- bare Pt(111), reaction EtOH → C2H5O* + H* (by C-H scission; EtOH = ethanol), 1.07 nm² cell: rev-vdW-DF2//r2SCAN+rVV10 (remark: r2SCAN+rVV10 missed its lab check on barriers; its electronic state is in doubt) activation barrier from the adsorbed state 0.58 eV, TS energy relative to separated reactants -0.06 eV
- H-terminated Si(111) (one H per surface Si atom), etch step (*Si)SiI3 + H2O(g) → *SiH + SiI3(OH)(g) (H2O breaking the last Si-Si back bond), in-plane cell area of 1.15 nm²: rev-vdW-DF2//r2SCAN+rVV10 (remark: r2SCAN+rVV10 missed its lab check on barriers; a lower path may exist) activation energy from the adsorbed state 1.81 eV, barrier height relative to the separated reactants 1.60 eV, transition-state energy relative to the adsorbed products 2.33 eV, overall E<sub>a</sub> (max. rise from any state to a later one, incl. desorption) 1.81 eV
- amorphous SiO<sub>2</sub> surface with 4.1 OH nm⁻², etch step (*O)2SiF2 + HCl(g) + H2O(g) → (*O)SiClF2 + *OH + H2O(g) (HCl breaking the Si-O back bond, with H2O as the proton's relay; once the site has reacted with 1 HF), site with one Si atom initially bonded to two F (1.57, 1.58 Å) and two O (1.59, 1.61 Å), 1.45 nm² surface cell: HSE06-D3(BJ)//r2SCAN+rVV10 (remark: r2SCAN+rVV10 missed its lab check on barriers; one patch of a glass that a learned potential made; one site of one small amorphous model; the surface is metastable, as it has a lower form) activation energy from the adsorbed state 0.97 eV, TS energy relative to separated reactants -0.22 eV, E<sub>TS</sub> − E<sub>products</sub>(ads) 0.28 eV, overall activation barrier including product desorption (maximum energy increase from any state to a subsequent one) 1.16 eV
- Cl-terminated (-111) surface of monoclinic HfO<sub>2</sub> with 9.2 Cl atoms per nm², ligand transfer Cl* + Al(CH3)3 → CH3* + AlCl(CH3)2, which hands CH3 to a top Hf atom (originally bonded to 4 O and 3 Cl), cell area 1.31 nm²: RPBE//r2SCAN+rVV10 (remark: r2SCAN+rVV10 missed its lab check on barriers; a lower path may exist; includes the strain of a crowded layer) activation energy from the adsorbed state 1.52 eV, TS energy relative to separated reactants 1.65 eV, overall activation barrier including product desorption (maximum energy increase from any state to a subsequent one) 1.65 eV
- amorphous Si<sub>2</sub>N<sub>2</sub>O (1.7 NH<sub>2</sub>/nm², 3.4 OH/nm², 3.4 NH/nm²), reaction O-H* + B2H6 → O-BH2* + BH3* + H2 (with further changes of bonds), supercell area of 1.18 nm²: r2SCAN+rVV10 (remark: this method missed its lab check on barriers; a lower path may exist; its edge-sharing tetrahedra may be unusually reactive; one patch of a glass that a learned potential made; other bonds change too; the slab has a lower form) activation barrier from the adsorbed state 0.84 eV, TS energy relative to separated reactants 0.46 eV
- NH<sub>2</sub>/NH-terminated amorphous Si<sub>3</sub>N<sub>4</sub> (4.3 NH<sub>2</sub>/nm², 4.3 NH/nm²), reaction C2F3O2* + H* → CHF3 + CO2* at a full inhibitor layer of CF3COOH (bound by CF3COOH + NH2* → C2O2F3* + NH3; 3.4 per nm²), supercell area of 1.16 nm²: ωB97M-V//r2SCAN+rVV10 (remark: r2SCAN+rVV10 missed its lab check on layers' densities and losses; its edge-sharing tetrahedra may be unusually reactive; one patch of a glass that a learned potential made; the slab has a lower form) reaction barrier 3.15 eV, reaction energy with products adsorbed -0.30 eV, energy change of reaction, with the gaseous product released from the surface 0.18 eV, energy cost of desorbing the volatile by-product 0.48 eV
- Si<sub>0.5</sub>Ge<sub>0.5</sub> (100) (2x1, H termination, 1 H/dimer atom), reaction Si-H* + Hf(NEtMe)4 → Si-Hf(NEtMe)3* + HNEtMe (ligand exchange on a hydrogen-ended surface), surface supercell of 1.22 nm²: rev-vdW-DF2//r2SCAN+rVV10 (remark: not checked against measurements; a lower path may exist; one random arrangement of the alloy) activation energy from the adsorbed state 0.56 eV, transition state energy with respect to the isolated reactants -0.25 eV, barrier for the back reaction of the adsorbed products 0.24 eV, effective energy barrier including the desorption step (largest climb from any state to any later state) 0.67 eV
- TiN (100), bare, reaction BuSH → SBu* + H* (by S-H scission, on the surface's metal atoms; BuSH = butanethiol), supercell area of 1.16 nm²: optB88-vdW//r2SCAN+rVV10 (remark: r2SCAN+rVV10 missed its lab check on barriers; a structure isn't fully relaxed) activation barrier from the adsorbed state 0.70 eV, TS energy relative to separated reactants -0.37 eV
- hydroxylated anatase TiO<sub>2</sub>(001) with 4.7 terminal OH/nm², reaction O-TiCl3* + H2O → O-TiCl2(OH)* + HCl (co-reactant's ligand exchange; following O-H* + TiCl4 → O-TiCl3* + HCl; the grafted Ti is bonded to one O and one OH of the surface), surface supercell of 1.28 nm²: ωB97M-V//r2SCAN+rVV10 (remark: r2SCAN+rVV10 missed its lab check on barriers; a higher saddle may lie on the way; the barrier may be largely the molecule's release from another site) activation energy from the adsorbed state 0.99 eV, transition state energy with respect to the isolated reactants 0.00 eV
- H-terminated Ge(100)-(2×1) (one H per dimer atom), etch step (*Ge)2(*GeH)GeH + HF(g) + HF(g) → (*Ge)2(*GeH)GeF + HF(g) + H2(g) (HF replacing H, with a second HF as the proton's relay), in-plane cell area of 1.28 nm²: RPBE//r2SCAN+rVV10 (remark: r2SCAN+rVV10 missed its lab check on barriers) activation energy from the adsorbed state 1.26 eV, barrier height relative to the separated reactants 1.19 eV, transition-state energy relative to the adsorbed products 1.69 eV